r2SCAN gives KSrRuO4 in Cmcm a formation energy of -1.91 eV/atom.